DFT results

Formula & System & Theory & Remark & O 1s chemical shift in binding energy, referenced to the average of all O sites in the defect-free film [eV] \\
\hline
a-InGaZnO₄ model prepared by cooling at 270 K/ps & O atom (neighbours Zn at 1.91 Å (which has 4 O), Zn at 1.92 Å (5 O), In at 2.03 Å (5 O)), defect-free, quenched sample 3 & r²SCAN ΔSCF & not checked against measurements; a learned potential made the glass & -0.78 \\